DFT results

- Ag3Zn3Al in P63/m: PET-OMat-S (machine-learned potential) cell volume per atom 16.1 Å³/atom